Computed values

1. near-interface V_Si in a SiO2/Si0.75Ge0.25(001) stack (Si0.75Ge0.25 strained to Si), z = 7.8 Å into Si0.75Ge0.25, with z = 0 at interface 1, site surrounded by 1 Ge and 3 Si nearest neighbours: r2SCAN (remark: one site in one model; shallow levels aren't counted) equilibrium charge state with EF = E_VBM of Si0.75Ge0.25 0.00 e, stable charge state for the Fermi level at the Si0.75Ge0.25 conduction band minimum -2 e